Formula, Method, Volume [Å³ per atom]
cubic caesium silver antimony bromide, PET-OMAD-S (machine-learned potential), 34